Calculated properties

C11H9NO4 (P2_1) by r2SCAN+rVV10 => mean electron mass 14.00 m_e
Rb2Ge3Br8 (C2/m) by r2SCAN+rVV10 => mean electron mass 0.61 m_e
cubic trilithium bismuthide by DFT-r2SCAN => mean electron mass 0.34 m_e
Na4La3CeS8 (R-3m) by r2SCAN+rVV10 => mean electron mass 1.10 m_e
FeNbO4 (ferric niobate) (Pnc2) by r2SCAN+U => mean electron mass 7.50 m_e
TlGaSiO4 (P63) by DFT-r2SCAN => mean electron mass 0.80 m_e
LiMnPO4 (lithium manganese(II) phosphate) (Cmcm) by r2SCAN+U => mean electron mass 0.53 m_e
SrCaMg30O32 (P4/mmm) by DFT-r2SCAN => mean electron mass 0.37 m_e